Calculated properties

NbAlPb2O6 (Fm-3m) by DFT-r2SCAN -> volumetric mass density 8.66 g/cc, cohesive energy of the solid 5.62 eV per atom
In3AgAs2S2 (P-4m2) by r2SCAN+rVV10 -> net magnetization 0.0 μ_B/atom
silicon(IV) sulfide (SiS2) (Fdd2) by DD-r2SCANH -> difference between the lowest direct and fundamental band gaps (E_dir − Eg) in DD-r2SCANH 0.12 eV
Al4GaCoZr (P4/mmm) by DFT-r2SCAN -> net magnetization 0.0 μ_B/atom
Fe5As4 (I4/m) by DFT-r2SCAN -> bulk modulus K 94 GPa
W2TaNa10SbS16 (I-4) by DFT-HSE06 -> calculated min. direct gap 2.60 eV
CdZrSn5O13 (C2/m), (001) surface by DFT-r2SCAN -> E_surf 1.1 J m⁻²
Cu4V3 (Cmme) by DFT-PBEsol -> volumetric mass density 8.04 g/cc, energy above the lowest-energy combination of other phases 23 meV atom⁻¹, DOS at EF 0.70 per eV per atom
CuPdMg2 (Fm-3m), (110) surface, sites: 1 by RPA, on RPBE's structures -> H adsorption energy (RPA) -0.27 eV
Zr4RbO2N3 (P-3m1) by r2SCAN, for its lowest face -> work function 2.62 eV
cuprous hexafluorophosphate (CuPF6) (R-3) by r2SCAN+rVV10 -> volumetric mass density 3.88 g/cc, cohesive energy of the solid 4.01 eV per atom
Be2Sr2O3Te (R32) by DFT-HSE06 -> net magnetization 0.0 μ_B/atom
GaAlAs2 (Pca21) by r2SCAN+rVV10 -> V/N 23 Å³ per atom
Nb3Sc6C8 (P-31m), H in an interstitial position (H(i)) by DFT-PBEsol -> binding energy of a single interstitial H atom 1.45 eV, excess volume of the cell with one added H atom over the pristine cell -2.0 Å^3, change in total magnetic moment of the cell on adding one H atom 0.00 μ_B
BeCdTe2 (Pna21) by a search for surface states (r2SCAN+rVV10) (remark: may differ on a face or cut of like energy) -> calculated total extent of surface states into the band gap 0.00 eV, calculated energy by which filled surface states extend into the bandgap 0.00 eV, calculated extent of unoccupied surface states into the band gap 0.00 eV
Zn4Co3 (I4/mmm) by DFT-r2SCAN -> volumetric mass density 8.38 g/cc, energy above the lowest-energy combination of other phases 70 meV atom⁻¹, cohesive energy of the solid 2.86 eV per atom, DOS at EF 0.39 per eV per atom